Computed values

PBE0-D3(BJ)//ωB97X-D3(BJ) predicts that the gas-phase ion-pair formation e⁻ + MoCp(allyl)(CO)2 → MoCp(allyl)(CO)⁻ + CO⁺ + e⁻ (remark: not checked against measurements) has a thermochemical threshold energy at 0 K of 14.92 eV.